Crystal; Symmetry; Case; Functional; Remark; Result
ordered K2Se0.5S2.5; Cm; -; r2SCAN meta-GGA; -; d_avg (K site to first-shell neighbours) 3.512 angstrom
Zn4Ag4Ge; I4/mmm; -; DFT (PBEsol); -; E_f 0.0 eV/atom
RuZnGaAl; F-43m; -; MACE-MPA-0 (machine-learned potential); without LO-TO splitting; maximum zone-center phonon frequency (no LO-TO splitting) 260 cm-1
SrTeF6; C2/m; -; SevenNet-l3i5 (machine-learned potential); doubtful; lowest optical-branch frequency at the BZ center (negative for an imaginary mode) 36.60 cm-1
Nb2AlC; R-3m; -1.5% biaxial strain in the (0001) plane; PET-MAD-S 1.6 (machine-learned potential); -; volume per atom 14 A^3/atom
NbRuSi2; P4/nmm; -; PET-OMat-S (machine-learned potential); -; "Hill shear modulus 93.09 GPa; Young's modulus E in the Hill approximation 233.1 GPa; C11 245.0 GPa; C12 107.0 GPa; C13 113.1 GPa; C33 254.4 GPa"
NaAgHgSiTe4; I-4; -; r2SCAN meta-GGA; -; volume per atom 33 A^3/atom
Na2VI3F; Immm; -; DFT (PBEsol); -; "N(E) within ~0.2 eV of E_F 0.356 states/eV per atom; spin polarization near the Fermi level 100 %; Hill shear modulus 10.53 GPa; Young's modulus E in the Hill approximation 28.19 GPa; maximum atom-resolved spin moment 2.239 Bohr magnetons; VRH Poisson's ratio 0.338"